DFT results

* CsNa2YAl2V8Si14O46 (P1), share: 15: HSE06 with 15% exact exchange HSE06 band gap with 15% exact exchange 0.95 eV